Simulation summary

Formula  Case  Functional  Remark  Segregation energy relative to a substitutional site in bulk Ru (negative = favorable segregation) [eV]
Zn at the [1-210](10-13) STGB in hcp Ru (tilt axis [1-210], boundary plane (10-13))  substituting for Ru 2.3 Å from the boundary plane, one solute atom per 0.67 nm²  r2SCAN  this method missed its lab check  -0.28